Computed values

ωB97M-V//ωB97X-D3(BJ) predicts that the gas-phase dissociative ionization e⁻ + AlMe2(AsH3) → AlMe2⁺ + AsH3 + 2 e⁻ (remark: not checked against measurements) has a thermochemical reaction threshold ΔE(0 K) of 6.22 eV.
r2SCAN+rVV10 predicts that polar orthorhombic (Pca21) HfO2 (clamped to the polar phase's (001) plane at +2% biaxial strain, in its own lowest orientation) has a volume/cation of 33.86 Å3 and an average biaxial film stress σ$_f$ (compressive negative) of 6.7 GPa.
r2SCAN-D4//ωB97X-D3(BJ) predicts that the gas-phase dissociative electron attachment e⁻ + SiH3(OEt) → SiH2(OEt)⁻ + H (remark: not checked against measurements) has a thermochemical reaction threshold ΔE(0 K) of 2.56 eV.
rev-vdW-DF2 predicts that C$_2$H$_4$* → CH$_2$CH* + H* on the Mo/N-terminated β-Mo$_2$N(001) surface (remark: this method missed its lab check) has a forward activation barrier from the adsorbed reactant of 0.57 eV and an energy of the activated complex relative to the reactant in the gas phase of -0.96 eV.
RPBE predicts that substitutional Al on the Lu sublattice paired with a single Lu vacancy in Al3 Lu1 (Pm$\bar{3}$m) (remark: not checked against measurements) has a complex binding energy (positive means attraction) for Lu vacancy and Al on Lu's site of 0.02 eV.
B2GP-PLYP-D3(BJ)//ωB97X-D3(BJ) gives the gas-phase dissociative ionization e⁻ + Ru(OMe)3 → Ru(OMe)2⁺ + OCH3 + 2 e⁻ (remark: not checked against measurements; a ground state's spin is unsure) a thermochemical reaction threshold ΔE(0 K) of 10.33 eV.
ωB97M-V//ωB97X-D3(BJ) predicts that gas-phase cleavage of the parent ion SiHClBr$_2$⁺ into the fragment ion SiHClBr⁺ and atomic Br (remark: not checked against measurements) has a dissociation energy (T = 0 K) of 1.15 eV.
hybrid DFT (HSE06) predicts that a Cd atom occupying an Y lattice site in cubic Y$_2$O$_3$ (Wyckoff 8a site with 6 O neighbours, mean distance 2.28 Å, chemical potentials set to the elemental phases) (remark: a hybrid suits this metal reservoir poorly; not checked against measurements) has a defect formation enthalpy with the Fermi energy at midgap of 6.93 eV, an energetically most favorable charge state, Fermi level halfway between VBM and CBM of -1 e, a formation energy in the -1 charge state with the Fermi level at the valence band maximum of 9.76 eV and a formation energy in the -3 charge state with the Fermi level at the valence band maximum of 20.57 eV.
DD-PBE0 gives substitutional N on the O site in amorphous In-Ga-O (In:Ga = 1:5) (O position with first-shell Ga at 1.83, 1.95, 1.95 Å in the undefected host, E$_F$ at the CB minimum, (1/2)N$_2$ and (1/2)O$_2$ as energy references) (remark: a learned potential made the glass; not checked against measurements, and a related check on crystals missed; a single hole may be bound too weakly; one site in one model) a charged-state formation energy (q = 0) of 4.56 eV.
LAK ΔSCF on r2SCAN geometries predicts that an In atom (neighbours O at 2.11, 2.20, 2.22, 2.25 and 2.32 Å; H at 1.89 Å; nearest metal In at 3.12 Å; 1.89 Å from the defect) at an O vacancy holding two H (charge +2; as one H on metal and a hydroxyl; the missing O was bonded to 3 In and 1 Zn; nearest metals In at 2.0 Å, In at 2.5 Å, In at 2.6 Å, Zn at 2.6 Å and In at 3.6 Å) in amorphous multicomponent oxide with In, Ga and Zn cations in a mole ratio of 5:1:3 (remark: not checked against measurements; a learned potential made the glass; without the cell's charged background, about 0.2 eV higher per unit of positive charge) has an In 3d XPS binding energy shift vs. the mean over In atoms in the defect-free film of 0.02 eV.
optB86b-vdW on r2SCAN geometries gives Au diffusing by the vacancy mechanism in Si3 Ti5 (P6$_3$/mcm) (substitutional on the Ti site, paired with a Ti vacancy, chemical potentials limited by the elemental phases or spontaneous vacancy formation, competing compounds neglected) (remark: the same calculation in r2SCAN missed its lab check; diffusion in real samples may be far faster) a Ti-rich activation energy for diffusion via equilibrium vacancies of 5.22 eV and a Si-rich activation energy for diffusion via equilibrium vacancies of 3.98 eV.
harmonic transition-state theory on r2SCAN+rVV10//rev-vdW-DF2 predicts that the dissociation of adsorbed Al(N(CH$_3$)$_2$)Br into adsorbed AlBr and N(CH$_3$)$_2$ on Al-terminated Al$_3$Ta(110) (remark: the same calculation in rev-vdW-DF2 missed its lab check on barriers; the surface itself rearranges) has a log10 of the reverse reaction rate per site in s⁻¹ at unit coverages and 300 °C of 9.4.
r2SCAN+rVV10 predicts that (Zn, Si)-codoped w-AlN with Zn on 4.17% and Si on 4.17% of cation sites (zero stress, single Al$_{44}$Zn$_2$Si$_2$N$_{48}$ SQS, homogeneous polarization switching via the nonpolar h-BN-like phase) has a mean anion travel with respect to the cation sublattice of 1.185 Å and an average dynamical charge per anion along the switching path of -2.97 e.
CCSD(T)//ωB97X-D3(BJ) gives gaseous NbFCl3 (name: trichlorofluoroniobium) (remark: not checked against measurements) a vertical ionization energy of 8.11 eV, an adiabatic ionisation potential (AIP) of 7.85 eV, a vertical electron affinity (VEA) of 1.79 eV, an electron affinity E(optimized neutral) − E(optimized anion) of 2.32 eV and a vertical electron detachment energy of the anion of 2.74 eV.
r2SCAN+rVV10//rev-vdW-DF2 gives CCHCHCHO/Ru(10$\bar{1}$1) (remark: the same calculation in rev-vdW-DF2 missed its lab check) a formation energy w.r.t. CH$_4$(g) + H$_2$O(g) + H$_2$(g) of 3.23 eV.
optB88-vdW on rev-vdW-DF2 geometries predicts that an ordered monolayer of the thiol C4H10S (R-SH → RS* + ½ H2, R = butyl) on clean tungsten (110) surface (3.54 × 10¹⁴ molecules/cm², 1 per cell) (remark: not checked against measurements) has a ΔE$_{rxn}$ per molecule (vs uncoated surface + gas, negative if favourable) of -2.71 eV.
DFT (PBEsol) predicts that Rh6 cluster on Ag(111) (unreacted with the surface) (remark: the same calculation in r2SCAN+rVV10 missed its lab check; the program warned about an electronic state) has an energy of the heaped or upright form less the flat-lying form of 0.40 eV.
r2SCAN-D4/SMD//B3LYP-D4 gives Al silicate Al-O bond cleavage by NH$_3$ (Al(OH)$_2$(H$_2$O)-OSi(OH)$_3$ cluster, water as solvent) (3 additional explicit H₂O, etchant at 1 mol L⁻¹, path starting with binding of the new group at the metal center) (remark: this method missed its lab check; the change with temperature is unreliable; the metal has fewer neighbors than in many solids, so may react far more easily than its film; the metal may hold too few waters; ωB97M-V's barriers on metals are below measured ones; forms with a further bridge, which can be much lower, were left out) a log10 of the Eyring rate constant per bond (s⁻¹) at 80 °C and 1 M etchant of 5.2.
CCSD(T)//ωB97X-D3(BJ) predicts that the gas-phase dissociation BMe2(PH3) → BMe(PH3) + CH3 (remark: not checked against measurements; a ground state's spin is unsure) has a D_0 of 3.91 eV.
r2SCAN+rVV10 predicts that H$_2$O adsorbed on an amorphous SiO$_2$ surface carrying 4.1 F per nm² (molecular adsorbate, areal density 0.69 nm⁻²) (remark: not checked against measurements; one small patch, and a learned potential made the glass; the surface is metastable, as it has a lower form) has an electronic adsorption energy ΔE$_{ads}$, exothermic negative of -0.38 eV.
transition-state theory on optB88-vdW//r2SCAN+rVV10 (no better than guessing on published processes) gives the initial uptake of HfCl4 after the inhibitor butanal (100 Pa; a full layer wherever it stays) on bare C54-TiSi2(001) versus amorphous SiO2 with 4.1 OH per nm² (precursor at 10 Pa) (remark: r2SCAN+rVV10 missed its lab check on sticking probabilities; first steps on ideal surfaces, not a film's selectivity; one patch of a glass that a learned potential made; the slab has a lower form; this approach missed its lab check on selectivity; uptake on TiSi2(001) may be too low) a lg of the uptake rate on TiSi$_2$(001) relative to that on SiO$_2$, at 150 °C of 0.0.
PBE0-D3(BJ)/SMD//B3LYP-D4 predicts that Si–N bond rupture upon H$_3$PO$_4$ attack on the silicon nitride model compound Si(OH)F$_2$-NHSiH$_3$ in aqueous media (1 M etchant, 3 more waters treated explicitly, associative channel) (remark: this method missed its lab check; no saddle was found, so a constrained structure stands in for it) has a G$_{rel}$ of the 3rd TS (Si-N bond-breaking step, T = 25 °C, zero at isolated reactants) of 14.9 kJ mol⁻¹.
r2SCAN+rVV10//rev-vdW-DF2 predicts that MoCp adsorbed on Mo/Si-terminated tetragonal MoSi2(110) (remark: the same calculation in rev-vdW-DF2 missed its lab check) has an energy of formation from Mo(s), CH$_4$(g) and H$_2$(g) of 5.65 eV.
one-shot HSE06 on r2SCAN+rVV10 orbitals and geometries gives a freestanding ZrO$_2$ membrane with (010) faces and 4 cation layers, derived from the polar oIII polymorph (Pca2_1) (polar axis: c, in-plane lattice: relaxed, reference area: as cut, adsorbates: none) (remark: this method missed its lab check; the k-mesh can miss a band edge) an ionisation energy I from bulk E$_v$ (mean of top and bottom faces) of 8.55 eV.